Calculated properties

r²SCAN+rVV10 run on hydroxylated (1̄11) surface of monoclinic HfO₂ with 2.3 terminal OH/nm² and 2.3 bridging OH/nm², band of the bend of OH bonded to two Hf (the 3rd highest in wavenumber of 6 such; one mode per cell) at the reacting site after the step O-H* + TaCl5 → O-TaCl4* + HCl, simulation cell of 1.3 nm² (remark: such values missed their lab check in r2SCAN+rVV10; the product may have lower forms) finished: harmonic frequency = 933 1/cm, harmonic frequency with H replaced by D = 675 1/cm
r²SCAN+rVV10 run on otherwise H-passivated Si(001)-(2×1) surface, band of the rock of BH2 bonded to two Si (one mode per cell) at the reacting site after the step BH3(g) → BH2* + H* (at neighbouring atoms of two dimers in one row (bare Si and bare Si)), simulation cell of 2.4 nm² (remark: the product may have lower forms) finished: harmonic frequency = 595 1/cm, harmonic frequency with H replaced by D = 485 1/cm
r²SCAN run on zinc-blende GaAs (space group F-43m), B on Ga's site next to interstitial H, charge +1, Cs symmetry, local vibrational mode: the 5th highest of 6, shared by the defect's B and H (remark: the structure may be metastable in r2SCAN) finished: harmonic vibrational frequency = 471 1/cm, ω_harm (defect H → D) = 387 1/cm, harmonic LVM frequency for ¹⁰B instead of ¹¹B at the defect B site = 484 1/cm
GGA-PBEsol run on ZrO₂(001) (monoclinic, hydroxylated, 7.5 bridging OH/nm²), band of the skeletal bend at Mo bonded to Cl and five O (mixed with the antisymmetric Zr-O stretch of O bonded to Mo and two Zr; one mode per cell) at the reacting site after the step O-H* + MoO2Cl2 → O-MoO2Cl* + HCl, simulation cell of 1.1 nm² (remark: such values missed their lab check in r2SCAN+rVV10; the product may have lower forms; less sure, as it couples to atoms that were held) finished: harmonic frequency = 591 1/cm
GGA-PBEsol run on α-Al₂O₃(0001) (hydroxylated, bridging OH: 15.3 nm⁻²), band of the antisymmetric deformation of CH3 bonded to Si (6 modes per cell) at the reacting site before the step O-SiMe3* + ZnEt2 → O-ZnEt* + SiMe3Et (earlier: SiMe3(NMe2) binds at O-H and loses NMe2 as HNMe2), simulation cell of 1.4 nm² (remark: such values missed their lab check in r2SCAN+rVV10) finished: harmonic vibrational frequency (intensity-weighted average) = 1419 1/cm
r²SCAN+rVV10 run on α-cristobalite SiO₂(101) with a single-silanol density of 4.9 nm⁻², band of the Si-O stretch of OH bonded to Si (mixed with the motion of the slab's own bonds; one mode per cell) at the reacting site before the step O-HfCl3* + H2S → O-HfCl2(SH)* + HCl (earlier: HfCl4 binds at O-H and loses Cl as HCl), simulation cell of 1.6 nm² (remark: such values missed their lab check in r2SCAN+rVV10) finished: harmonic frequency = 967 1/cm, harmonic frequency with H replaced by D = 944 1/cm
rev-vdW-DF2 run on bare (110)-oriented Mo, band of the bend of CH bonded to two C and two Mo (mixed with the C-C stretch of CH bonded to two C and two Mo; the 5th highest in wavenumber of 7 such; 2 modes per cell) at the reacting site after the step RuCp2 → Ru(C5H5)* + C5H5*, simulation cell of 1.1 nm² (remark: such values missed their lab check in r2SCAN+rVV10; the product may have lower forms) finished: harmonic vibrational frequency (intensity-weighted average) = 901 1/cm
GGA-PBEsol run on bare (111)-oriented Rh, band of the umbrella of CH3 bonded to three Rh (one mode per cell) at the reacting site after the step InMe3 → InMe2* + Me*, simulation cell of 1.0 nm² (remark: such values missed their lab check in r2SCAN+rVV10; the product may have lower forms) finished: harmonic frequency = 1149 1/cm
HSE06 at r²SCAN's lattice run on GaN (gallium mononitride), beryllium-aluminum pair (BeGa–AlGa), charge 0, Cs symmetry, local vibrational mode: the 2nd highest of 8 (remark: may lie within the host's longitudinal optical band) finished: harmonic vibrational frequency = 782 1/cm
r²SCAN+rVV10 run on hydroxylated hexagonal La₂O₃(0001) with 10.0 × 10¹⁴ OH per cm², band of the O-H stretch of weakly hydrogen-bonded OH bonded to Hf and two La (one mode per cell) at the reacting site after the step O-H* + O-HfCl3* → (O)2HfCl2* + HCl (earlier: HfCl4 binds at O-H and loses Cl as HCl), simulation cell of 1.2 nm² (remark: such values missed their lab check in r2SCAN+rVV10; one of several forms of this termination; the product may have lower forms) finished: harmonic frequency = 3701 1/cm, harmonic frequency with H replaced by D = 2694 1/cm
rev-vdW-DF2 run on β-Si₃N₄(0001) with NH₂ and NH coverages of 6.0 and 6.0 nm⁻², band of the N-H stretch of hydrogen-bonded NH2 bonded to Si (the higher in wavenumber of 2 such; one mode per cell) at the reacting site after the step N-Hf(NH2)(NMe2)2* + NH3 → N-Hf(NH2)2(NMe2)* + HNMe2 (earlier: Hf(NMe2)4 binds at N-H and loses NMe2 as HNMe2, then NH3 replaces the grafted group's NMe2 with NH2, releasing HNMe2), simulation cell of 1.5 nm² (remark: such values missed their lab check in r2SCAN+rVV10; the product may have lower forms) finished: harmonic frequency = 3444 1/cm
HSE06 at r²SCAN's lattice run on 4H-carborundum (space group P6₃mc, #186), oxygen-beryllium pair (Oᵢ–Be_Si), 4H polytype, charge -1, Cs symmetry, local vibrational mode: the highest of 4, mainly a stretch of C-O finished: harmonic vibrational frequency = 1326 1/cm